Calculated properties

PBE+D3(BJ) predicts that LiVNBr (No. 187) (at 2 GPa) has a ΔV/V0 of -2.819 %.